{"compound": "HfZrPt2S8", "space_group": "C2/m", "method": "BEEF-vdW", "remark": "doubtful: it relaxed to a cell whose proportions differ from the given one's by over 8%", "average electron effective mass [m0]": 0.63}
{"compound": "Sr2PBr", "space_group": "I41/amd", "method": "MS-B86bl", "average electron effective mass [m0]": 0.43}
{"compound": "K2SCl6", "space_group": "C2/m", "method": "r²SCAN+rVV10", "remark": "doubtful", "average electron effective mass [m0]": 0.50}
{"compound": "Rb3Cl2Br", "space_group": "P-3m1", "method": "mTASK", "average electron effective mass [m0]": 0.47}
{"compound": "RhInBr6", "space_group": "C2", "method": "r²SCAN+D3(BJ)", "average electron effective mass [m0]": 1.83}
{"compound": "magnesite (MgCO3)", "space_group": "R-3c", "system": "+0.75% biaxial strain in the (0001) plane", "method": "DFT (PBEsol)", "average electron effective mass [m0]": 1.17}
{"compound": "BeZn2SeTeS", "space_group": "Cm", "method": "DFT-LDA", "average electron effective mass [m0]": 0.14}
{"compound": "BaAu2TiTe4", "space_group": "I222", "method": "DFT (PBEsol)", "average electron effective mass [m0]": 0.58}
{"compound": "Sn3S5Te", "space_group": "P31m", "method": "rVV10", "average electron effective mass [m0]": 0.34}
{"compound": "BiRhCl6", "space_group": "C2", "method": "r²SCAN+D3(BJ)", "average electron effective mass [m0]": 1.66}
{"compound": "AsVO4", "space_group": "I41/amd", "method": "hybrid DFT (HSE06)", "average electron effective mass [m0]": 0.80}
{"compound": "Al6P5As", "space_group": "P3m1", "method": "DFT (PBEsol)", "average electron effective mass [m0]": 0.32}
{"compound": "Bi2AsPSe8", "space_group": "P1", "method": "rVV10", "average electron effective mass [m0]": 0.39}
{"compound": "ScIn2N3", "space_group": "Imm2", "method": "DFT (PBEsol)", "average electron effective mass [m0]": 0.25}
{"compound": "Ba2SrIn3Sn3H3", "space_group": "R3", "method": "DFT (r2SCAN)", "remark": "doubtful", "average electron effective mass [m0]": 0.05}
{"compound": "LaSc2In3N6", "space_group": "P3m1", "method": "r²SCAN+rVV10", "average electron effective mass [m0]": 0.65}
{"compound": "Ba2YTaO6", "space_group": "C2/m", "method": "DFT-LDA", "average electron effective mass [m0]": 0.61}
{"compound": "HgZnS2", "space_group": "Pmn21", "method": "DFT (r2SCAN)", "average electron effective mass [m0]": 0.11}
{"compound": "In2SeBr6", "space_group": "I4/m", "method": "DFT (r2SCAN)", "average electron effective mass [m0]": 0.50}
{"compound": "Al2Te2S", "space_group": "P1", "method": "DFT (r2SCAN)", "average electron effective mass [m0]": 0.44}
{"compound": "SrCa2Sb2", "space_group": "P-3m1", "method": "hybrid DFT (HSE06)", "average electron effective mass [m0]": 0.52}
{"compound": "Cs4ZnSb2", "space_group": "R-3m", "method": "DFT (r2SCAN)", "average electron effective mass [m0]": 0.29}
{"compound": "InGaSSe", "space_group": "Pm", "method": "r²SCAN+rVV10", "average electron effective mass [m0]": 0.17}
{"compound": "K3Ta2AsO9", "space_group": "P-3m1", "method": "DFT (PBEsol)", "average electron effective mass [m0]": 0.65}
{"compound": "La2InFeO6", "space_group": "R-3", "method": "DFT (r2SCAN)", "remark": "not the ground state; doubtful", "average electron effective mass [m0]": 4.10}
{"compound": "BaNb2O6", "space_group": "P4/mmm", "method": "TM", "remark": "doubtful", "average electron effective mass [m0]": 0.42}
{"compound": "CsLiCdO2", "space_group": "P3m1", "method": "DFT (PBEsol)", "average electron effective mass [m0]": 0.28}
{"compound": "Ba2Y2AgAuSe2Te4", "space_group": "Amm2", "method": "r²SCAN+D3(BJ)-ATM", "average electron effective mass [m0]": 0.57}
{"compound": "CsKGaInCl6", "space_group": "R3", "method": "r²SCAN+D3(BJ)", "average electron effective mass [m0]": 0.41}
{"compound": "BaSr2Ga4O9", "space_group": "R32", "method": "HLE17", "average electron effective mass [m0]": 0.29}
{"compound": "SnBi4S7", "space_group": "P-3m1", "method": "vdW-DF2", "average electron effective mass [m0]": 0.25}
{"compound": "YH2S2Cl", "space_group": "P21/m", "method": "DFT-LDA", "average electron effective mass [m0]": 0.82}